DFT results

Within r2SCAN, substitutional In in Si is found to have a shortest In–Si separation, defect charge -1 of 2.48 angstrom and a Δr(In) from the lattice site, q = -1 of 0.01 angstrom.